B3LYP-D4/C-PCM gives the first transition state in the aqueous oxidation of the In-As bond of In(OH)2(H2O)-AsH2 (a cluster model of InAs) by H2O2 (4 further explicit waters, etchant at 1 mol/L, multistep oxidation; at this point: As-O forms, O-O breaks and 2 H transfers) a r(In–As_leaving) of 2.592 angstrom and an unsigned wavenumber of the imaginary mode of 553 cm⁻¹.